Calculated properties

r2SCAN+rVV10 gives the band of the skeletal bend at C bonded to O and Ru (mixed with the skeletal bend at Ru bonded to seven C and O; skeletal bend at CH bonded to two C and Ru; the highest in wavenumber of 3 such; 2 modes per cell) at the reacting site after the step O-H* + RuCpEt(CO)2 → O-Ru(C5H5)(CO)2* + C2H6 on α-cristobalite SiO2(101) with 4.9 single silanols per nm² (1.6 nm² cell) (remark: such values missed their lab check in r2SCAN+rVV10; the product may have lower forms) a mean harmonic wavenumber weighted by IR intensity of 581 cm^-1 and a harmonic frequency of the deuterated isotopologue (D replacing H) of 561 cm^-1.